First-principles data

MgZnGe2O6 [Cm, #8]; MACE-MPA-0 (machine-learned potential); formation energy: -1.82 eV/atom
CdSnTe2 (cadmium tin telluride) [P-6m2, #187]; DFT-LDA (remark: doubtful: it includes the strain energy of another functional's geometry); formation energy: -0.05 eV/atom
MoCrC2 (molybdenum chromium carbide) [P6_3/mmc, #194]; DFT (PBEsol); formation energy: -0.04 eV/atom
Ce2RuAlO6 (cerium ruthenium aluminum oxide) [P4/mmm, #123]; DFT (PBE) (remark: doubtful: it includes the strain energy of another functional's geometry); formation energy: -2.54 eV/atom
Sc2In3Al3N8 (scandium indium aluminum nitride) [Cmm2, #35]; DFT (PBE); formation energy: -0.82 eV/atom
Ge9Si [R3m]; PBE+D3(BJ) (remark: doubtful: it includes the strain energy of another functional's geometry); formation energy: 0.01 eV/atom
G-phase Ta6Ni16Si7; DFT (PBE); formation energy: -0.60 eV/atom
Mg-Cr-Ir compound Mg8Cr2Ir15 [C2/m, #12]; DFT (PBE); formation energy: -0.22 eV/atom
PbCuO2 (lead copper oxide) [P4/mmm, #123]; DFT (PBEsol); formation energy: -0.79 eV/atom
TaPtS4 (tantalum platinum sulfide) [P2/m, #10]; SevenNet-0 (machine-learned potential) (remark: doubtful: it includes the strain energy of another functional's geometry); formation energy: -0.68 eV/atom
Sn3GeS2Se6 [P-3m1, #164]; PBE+D3(BJ); formation energy: -0.34 eV/atom
ZnSn2O3 (zinc tin oxide) [P4/nmm, #129]; DFT-LDA; formation energy: -1.46 eV/atom
NiAs-type chromium(II) telluride [P6_3/mmc, #194], ferromagnetic configuration; DFT (PBEsol); formation energy: 0.06 eV/atom
Si4GeSn3 [P2, #3]; vdW-DF (remark: doubtful: it includes the strain energy of another functional's geometry); formation energy: 0.19 eV/atom
La6ZnGeC2 [P4/mmm, #123]; DFT (PBEsol); formation energy: -0.20 eV/atom
zinc silicon nitride [P3m1, #156]; revPBE+D3(BJ); formation energy: -0.52 eV/atom
CaZnO2 [P-6m2]; r2SCAN meta-GGA; formation energy: -2.23 eV/atom
Sn4Si3C [P3m1, #156]; PET-MAD-S 1.6 (machine-learned potential); formation energy: 0.66 eV/atom
Zr3Si3C4Ge2 [P3m1, #156]; rev-vdW-DF2; formation energy: 0.02 eV/atom
Na2TaNbO6 (sodium tantalum niobium oxide) [C2/c, #15]; DFT (PBE); formation energy: -2.56 eV/atom
Ni4GeSi3 [Pmc2_1, #26]; SevenNet-0 (machine-learned potential); formation energy: -0.46 eV/atom
Mg2Zn3O5 (magnesium zinc oxide) [I-4m2, #119]; vdW-DF-cx; formation energy: -2.15 eV/atom
Sn2CTe6 [C222]; r2SCAN meta-GGA (remark: doubtful: it includes the strain energy of another functional's geometry); formation energy: 0.46 eV/atom
Cd3Zn2S3Se2 [Cm, #8]; DFT (PBEsol); formation energy: -0.64 eV/atom
WHf2SnS8 (tungsten hafnium tin sulfide) [C2/m, #12]; PET-OMAD-S (machine-learned potential); formation energy: -0.99 eV/atom
Ta2VC3 (tantalum vanadium carbide) [I4/mmm, #139]; DFT (PBE); formation energy: -0.57 eV/atom
MnPtS2 (manganese platinum sulfide) [C2/m, #12]; DFT-LDA (remark: doubtful: it includes the strain energy of another functional's geometry); formation energy: -0.38 eV/atom
LuAgZnP2 [P3m1]; DFT (PBEsol); formation energy: -0.67 eV/atom
In4GaAlAs6 (indium gallium aluminum arsenide) [P3m1, #156]; MACE-MPA-0 (machine-learned potential); formation energy: -0.28 eV/atom
Ga5AlAs6 (gallium aluminum arsenide) [C222, #21]; PET-OMat-S (machine-learned potential); formation energy: -0.36 eV/atom
Au-Cu-Sn compound Au3Cu3Sn2 [Pm, #6]; DFT (PBEsol) (remark: doubtful: it includes the strain energy of another functional's geometry); formation energy: -0.04 eV/atom
Cu3PAs [Pmm2, #25]; PET-OMat-S (machine-learned potential); formation energy: 0.08 eV/atom